Computed values

crystal, case, theory, remark, result
4H-carborundum, "B-Ga pair (BSi–GaSi), 4H polytype, charge -1, C1 symmetry, local vibrational mode: the highest of 3, in a phonon gap", DFT (r2SCAN), "its lab check passed, but had no case like this", harmonic wavenumber ν̃ 692 cm⁻¹; vibrational wavenumber in the harmonic approximation using a cell with 96 sites and a single k point 695 cm⁻¹; harmonic LVM frequency for ¹⁰B instead of ¹¹B at the defect B site 696 cm⁻¹; harmonic frequency with ¹³C replacing one ¹²C atom 1.76 Å from the defect's B 686 cm⁻¹
unsupported 6-cation-layer Hf0.5Zr0.5O2 (010) slab cleaved from the centrosymmetric orthorhombic Pbcn phase, "indexing cell: 4.9 × 5.7 × 5.2 Å, cation order: alternating Hf/Zr planes, H2O coverage: 2 per 26 Å² cell on each face", PBEsol on r2SCAN+rVV10 geometries, the same calculation in r2SCAN+rVV10 missed its lab check; the bare film is only metastable; it may have no barrier to the lower form; only metastable, reaction energy per H2O taken up by the bare film (negative if exothermic) -1.216 eV
"amorphous mixed oxide of indium, gallium and zinc in the atomic proportions 1:3:2", "Ga atom (bonded to 4 O; 3.78 Å from the defect) at interstitial H (charge -1; as H on metal; nearest metals In at 1.9 Å, Ga at 1.9 Å, Zn at 2.0 Å, Ga at 3.1 Å and Ga at 3.3 Å)", DFT (r2SCAN), "not checked against measurements; a learned potential made the glass; usually not the lowest form at this charge; without the cell's charged background, about 0.2 eV higher per unit of positive charge; with the core hole its sign may differ", "Ga 1s binding energy shift without final-state effects, relative to the Ga average in the defect-free film 0.28 eV; initial-state Ga 1s core-level shift (CLS) from the same atom's binding energy in the pristine structure -0.06 eV"
"amorphous mixed oxide of indium, gallium and zinc in the atomic proportions 2:3:1", "O atom (bonded to 1 In and 3 Ga; 3.85 Å from the defect) at interstitial H (charge -1; as a hydroxyl; nearest metals Zn at 2.3 Å, Ga at 2.5 Å, In at 2.7 Å, In at 3.0 Å and Ga at 3.1 Å)", DFT (r2SCAN), "such values missed their lab check; a learned potential made the glass; it may ionize in a larger cell; metals trap two of the electrons, and in HSE06 such forms are almost never as stable as charge +1; includes a lasting rearrangement of the glass", C_Q(¹⁷O) 3.96 MHz; quadrupolar asymmetry parameter ηQ 0.32